Simulation summary

| Compound | Symmetry | Case | Method | Result |
|---|---|---|---|---|
| cubic CaFH | F-43m | - | hybrid DFT (HSE06) | median photon energy of the optical transitions 10.69 eV; mixing enthalpy with respect to Fm-3m CaF₂ and Fm-3m CaH₂ 12.47 meV atom⁻¹ |
| trigonal AlGa₂InO₆ | P3₁ | - | HSEsol | median photon energy of the optical transitions 11.55 eV |
| Cu4Ge2Te3Se3 | P1 | - | hybrid DFT (HSE06) | median photon energy of the optical transitions 3.365 eV |
| cubic MgTe | Fm-3m | - | HISS | median photon energy of the optical transitions 5.352 eV |
| rhombohedral CuLaOS | R3m | - | hybrid DFT (HSE06) | median photon energy of the optical transitions 6.665 eV |
| monoclinic O₇PbTi₃ | P2₁/m | - | DFT (r2SCAN) | median photon energy of the optical transitions 6.314 eV |
| wurtzite GaN | P63mc | - | mBJ | median photon energy of the optical transitions 9.218 eV |
| BeCu2SnS4 | C2 | - | SCAN0 | median photon energy of the optical transitions 7.165 eV |
| rhombohedral O₆TeW | R-3 | - | SCAN+rVV10 | median photon energy of the optical transitions 5.561 eV |
| ST12 Si | - | - | DFT (r2SCAN) | median photon energy of the optical transitions 3.275 eV |
| orthorhombic FHMg₄N₂ | Imma | - | LC-ωPBE | median photon energy of the optical transitions 13.87 eV |
| CuBC4N4 | P-43m | - | B1WC | median photon energy of the optical transitions 9.116 eV |
| triclinic SSbSiTe₂ | P1 | - | HSE06+D3(BJ) | median photon energy of the optical transitions 3.318 eV |
| SOD-OZn | - | neutral vacancy on the O sublattice, 24-atom supercell | DFT (PBEsol) | median photon energy of the optical transitions 5.003 eV |
| orthorhombic NSi | Pnnm | - | hybrid DFT (HSE06) | median photon energy of the optical transitions 9.667 eV |
| orthorhombic AgGaMg₂S₄ | Fmm2 | - | evGW0@r²SCAN | median photon energy of the optical transitions 8.220 eV |
| 2H-CSi | P6₃mc | Sn on the Si site, substitution level 1/24 | DFT (PBEsol) | median photon energy of the optical transitions 6.968 eV |
| triclinic As₃Fe₂P₅Si₈ | P1 | - | PBEsol+U | median photon energy of the optical transitions 3.726 eV |
| monoclinic Al₂AsN | Cm | - | SG4 | median photon energy of the optical transitions 4.502 eV; mixing enthalpy with respect to P63mc AlN and P63mc AlAs 181.1 meV atom⁻¹ |
| ilmenite CdO₃Ti | R-3 | - | DSH | median photon energy of the optical transitions 9.143 eV |
| Lu4Zr3TiO14 | R-3m | - | DFT (PBEsol) | median photon energy of the optical transitions 8.000 eV |
| triclinic AlGa₃S₂Se₂Te₂ | P1 | - | DFT (r2SCAN) | median photon energy of the optical transitions 5.548 eV; mixing enthalpy with respect to Cc Ga₂SeSTe and Cc Al₂SeSTe -3.284 meV atom⁻¹ |
| orthorhombic Ag₂GeS₃ | Cmc2₁ | - | evGW0@r²SCAN | median photon energy of the optical transitions 6.242 eV |
| orthorhombic Al₂GaIn₃P₆ | C222 | - | hybrid DFT (HSE06) | median photon energy of the optical transitions 5.336 eV |
| orthorhombic-II O₂Zr | - | - | r²SCAN+rVV10 | median photon energy of the optical transitions 8.366 eV |
| cubic Au₃CuIn₄Zr₄ | P-43m | - | DFT (r2SCAN) | median photon energy of the optical transitions 2.048 eV; mixing enthalpy with respect to F-43m ZrAuIn and F-43m ZrCuIn 8.804 meV atom⁻¹ |
| Zn4AsP7 | P1 | - | B1WC | median photon energy of the optical transitions 5.409 eV |
| orthorhombic MgMoO₆Te | P2₁2₁2 | - | hybrid DFT (HSE06) | median photon energy of the optical transitions 8.372 eV |
| monoclinic As₂GeSr₂ | P2₁/c | - | hybrid DFT (HSE06) | median photon energy of the optical transitions 3.666 eV |
| rhombohedral Ge₃Os₄Si | R3 | - | G0W0+BSE | median photon energy of the optical transitions 3.072 eV |
| Li2Cu6ZrTiTe8 | F-43m | - | hybrid DFT (HSE06) | median photon energy of the optical transitions 4.819 eV |
| tetragonal O₅TaV | P4/n | - | DFT (r2SCAN) | median photon energy of the optical transitions 5.942 eV |